Crystal	Case	Method	Remark	Nearest La–F separation [Å]	Mean bond-vector change far from the dopant atoms [Å]
isolated slab with 6 metal-atom layers built from bulk P21/c ZrO2 in the (-111) orientation	clean, 1 La in place of Zr plus 1 F in place of O per 44 Å² surface cell, dopants in the second cation layer	r²SCAN+rVV10	not checked against measurements	3.62	0.02